ZrScN (P-6m2, No. 187), anion: N | r²SCAN | energy of hydrolysis to NH3 -3.97 eV per H₂O
Hf5BN4 (I4/m, No. 87), anion: N | r²SCAN | energy of hydrolysis to NH3 -2.48 eV per H₂O
NbTi4N4 (I4/m, No. 87), anion: N | r²SCAN | energy of hydrolysis to NH3 -1.56 eV per H₂O